Simulation summary

According to r²SCAN, Ru segregant at the Σ3 (111)[1-10] STGB in bcc Mo (solute on the Mo site 1.9 Å away from the interface plane, boundary area of 0.69 nm² per solute atom) (remark: this method missed its lab check) has a solute segregation energy, referenced to a substitutional site in bulk Mo (negative values favour segregation) of -0.46 eV.